Calculated properties

- In2Ga2N3As (Cm): PET-OMat-S (machine-learned potential) bulk modulus B 89 GPa
- TaSn2S6 (C2/m): rVV10 bulk modulus B 36 GPa
- YGeS (I4/mmm): DFT-PBEsol bulk modulus B 87 GPa
- Ti4TaFe5 (P4/mmm): DFT-PBEsol bulk modulus B 213 GPa